{"formula": "Rb2MgZnF6", "sg": "P4/mmm", "xc": "r²SCAN", "volume [Å³ per atom]": 13.6}